Calculated properties

monoclinic KRbSb2S4 (No. 5), antimony-site germanium (Ge_Sb) (site 2 of 2), 1 in 8
functional: DFT-LDA
total magnetic moment per cell: 1 Bohr magnetons
largest local magnetic moment (spin contribution): 0.300 Bohr magnetons

tetragonal CuIrMg4 (No. 97), magnesium-site cadmium (Cd_Mg), 1 in 32
functional: DFT (PBEsol)
ΔE_sub: 0.20 eV

Pb4Si4Ge3C5 (Imm2)
functional: WC
remark: doubtful: it includes the strain energy of another functional's geometry
alloy formation enthalpy from the Amm2 parent compounds PbSiGe2 and PbSiC2: 40.04 meV/atom

rhombohedral Hf2InCuO6 (No. 146), neutral indium on the hafnium site (In_Hf) (site 1 of 2), 40-atom cell
functional: BEEF-vdW
largest local magnetic moment (spin contribution): 0.212 Bohr magnetons

orthorhombic GaInSc3N5 (No. 44)
functional: DFT-LDA
hole conductivity effective mass (directional harmonic mean): 0.477 m₀

tetragonal AlTa4Ge (No. 97)
functional: DFT (PBEsol)
bulk modulus B: 204 GPa

orthorhombic Pt2Cr (No. 69), neutral chromium on the platinum site (Cr_Pt), 36-atom cell
functional: r2SCAN meta-GGA
density of states within about 0.4 eV of the Fermi energy: 0.647 states/eV per atom
DOS spin polarization near EF: 2.41 %
total magnetic moment per cell: 3.079 Bohr magnetons
largest local magnetic moment (spin contribution): 3.239 Bohr magnetons

Ag2In2S3Se (C2)
functional: r2SCAN meta-GGA
cell parameter a: 12.90 Å
b-axis lattice constant: 5.918 Å
lattice parameter c: 5.996 Å

trigonal Pd3Pt3Ge2Si (No. 143), neutral platinum-site vacancy (V_Pt), 27-atom cell
functional: r2SCAN meta-GGA
density of states within about 0.4 eV of the Fermi energy: 0.226 states/eV per atom

tetragonal ZnRu5Nb4(1 1 0) surface (No. 123), 8.9 Å film
functional: DFT (PBEsol)
computed Eg: 0.00 eV

hexagonal MnHf6As2 (No. 189), arsenic-site silicon (Si_As), 1 in 6
functional: r2SCAN meta-GGA
ΔE_sub: 0.66 eV

hexagonal Ti5Si3N (No. 193), neutral titanium-site vacancy (V_Ti) (17-fold site), 36-atom cell, from the pure elements
functional: HSE06 hybrid DFT
remark: doubtful: it includes the strain energy of another functional's geometry
formation energy: 4.60 eV

YMnCrSi2 (I-4m2), Cu substituting for Mn, 1 in 5
functional: DFT (PBEsol)
density of states within about 0.4 eV of the Fermi energy: 0.780 states/eV per atom
DOS spin polarization near EF: -1.14 %
total magnetic moment per cell: 1.674 Bohr magnetons
largest local magnetic moment (spin contribution): 2.055 Bohr magnetons

rhombohedral Zn2CdS2Se (No. 160), neutral zinc-site vacancy (V_Zn) (next to 4 S), 24-atom cell, from the pure elements
functional: r²SCAN+D4
formation energy: 4.10 eV

Pd5Pt7Al4 (Amm2)
functional: DFT-LDA
density of states within about 0.4 eV of the Fermi energy: 0.575 states/eV per atom

hexagonal PdPt3CaB (No. 191), palladium-site indium (In_Pd), 1 in 6
functional: DFT (PBEsol)
remark: doubtful
ΔE_sub: -1.15 eV

tetragonal NiPd5(1 0 1) surface (No. 123), 7.9 Å film
functional: HSE06 hybrid DFT
remark: doubtful: it includes the strain energy of another functional's geometry
surface formation energy: 1.40 J m⁻²

monoclinic Cd6MgTe7 (No. 8)
functional: r2SCAN meta-GGA
cell parameter a: 8.019 Å
b-axis lattice constant: 13.89 Å
lattice parameter c: 26.57 Å

tetragonal Zn4BeS5(1 0 0) surface (No. 119), 3.7 Å film
functional: DFT (PBEsol)
computed smallest valence-to-conduction band gap at the same k-point: 2.939 eV

6H-RuBaO3, oxygen-site selenium (Se_O) (site 2 of 2), 1 in 18
functional: optB86b-vdW
density of states within about 0.4 eV of the Fermi energy: 0.720 states/eV per atom

tetragonal AlPtCoIr (No. 99)
functional: DFT (PBEsol)
formation energy from the elements: -0.43 eV atom⁻¹

tetragonal Al2NiPt (No. 119), neutral aluminum on the platinum site (Al_Pt), 36-atom cell
functional: DFT (PBEsol)
density of states within about 0.4 eV of the Fermi energy: 0.230 states/eV per atom

monoclinic NbCa2N3(1 1 0) surface (No. 15), 10.8 Å film
functional: HSE06 hybrid DFT
computed smallest valence-to-conduction band gap at the same k-point: 1.756 eV

hexagonal TlYSeTe (No. 187)
functional: PET-OMAD-S (machine-learned potential)
volume: 30.3 Å³/atom